DFT results

formula; space group; system; functional; result
ordered In₀.₈Al₀.₂P₀.₄As₀.₆(010) slab; Cm; 8.4 Å thick layer; HISS; theoretical E_gap 2.12 eV
lithium peroxide (LiO); Pnma; (001) surface plane, 15.4 Å thick layer; rVV10; electron affinity 2.26 eV